compound, space group, method, Fermi-level spin polarization magnitude [%], energy by which FM order is favored over the best competing order [meV per magnetic atom]
GaV4S8, F-43m, r2SCAN meta-GGA, 100, 13